DFT results

At the HISS level, Ga_As near the Al2O3/cation-terminated In0.5Ga0.5As(001) interface (8.0 Å into the In0.5Ga0.5As from interface 1, the upper cation-terminated (001) face of In0.5Ga0.5As against Al2O3, at a site bonded to 2 Ga + 2 In) (remark: one site in one model; shallow levels aren't counted) shows a most stable defect charge state with the Fermi energy at the valence-band maximum of In0.5Ga0.5As of 0.00 e and an equilibrium charge state with E_F at the conduction band edge of In0.5Ga0.5As of -1 e.